orthorhombic Ba₃SiCl₂ in Immm, No. 71 | DFT-r2SCAN | calculated E_gap (HOMO-LUMO) 0.000 eV
orthorhombic Ca₃NbN₃ in Cmcm, No. 63, substitutional O impurity at the N site (6-fold site), 1 out of 12 | DFT-HSE06 | calculated E_gap (HOMO-LUMO) 0.000 eV
trigonal In₄NP₃ in P3m1, No. 156, neutral P-site vacancy (site 1 of 3), 32-atom supercell | DFT-r2SCAN | calculated E_gap (HOMO-LUMO) 0.000 eV
trigonal Al₆P₂AsSb₃ in P3m1, No. 156, neutral P-site vacancy (site 2 of 2), 48-atom supercell | DFT-HSE06 | calculated E_gap (HOMO-LUMO) 0.000 eV
TiAgF6 in P-1, neutral Cu interstitial, 32-atom cell | DFT-HSE06 | calculated E_gap (HOMO-LUMO) 0.042 eV | highest spin moment of any atom 0.837 μ_B
triclinic Hg₄SSe₂Te in P1, No. 1 | HISS | calculated E_gap (HOMO-LUMO) 0.191 eV
orthorhombic PtSnS in Pca2₁, No. 29, neutral Pt-site vacancy, 24-atom supercell | DFT-PBEsol | calculated E_gap (HOMO-LUMO) 0.000 eV
monoclinic TiAl₂Cl₈ in C2/c, No. 15, substitutional Ta impurity at the Ti site, 1 out of 4 | HSE06+D3(BJ) | calculated E_gap (HOMO-LUMO) 2.163 eV | net magnetic moment of the simulation cell (spin only) 9 μ_B | highest spin moment of any atom 2.005 μ_B
monoclinic Ga₆AlSb₇ in Cm, No. 8, substitutional Ge impurity at the Ga site (site 2 of 6), 1 out of 18 | r2SCAN+rVV10 | calculated E_gap (HOMO-LUMO) 0.000 eV
CoMn2TiO6 in R3, Mg substituting for Mn (site 1 of 2), 1 in 8 | DFT-PBEsol (remark: doubtful: the moment doesn't fit the electron count, so bands are partly filled on this k-mesh) | calculated E_gap (HOMO-LUMO) 0.000 eV
chalcopyrite silver indium telluride, substitutional Co impurity at the Ag site, 1 out of 8 | N12 | calculated E_gap (HOMO-LUMO) 0.000 eV
CaCuBi in Pnma | DFT (LDA) | calculated E_gap (HOMO-LUMO) 0.000 eV